Calculations on MgPd4Zn5 [P4/mmm] with r2SCAN yield a mean Bader basin volume (Mg) of 6.1 Å³, a mean Bader basin volume (Pd) of 17.2 Å³ and a mean Bader basin volume (Zn) of 14.0 Å³.
Calculations on Gd1 Ge2 Pd2 [I4/mmm] with r2SCAN yield a mean Bader basin volume (Gd) of 18.0 Å³, a mean Bader basin volume (Pd) of 19.0 Å³ and a mean Bader basin volume (Ge) of 17.9 Å³.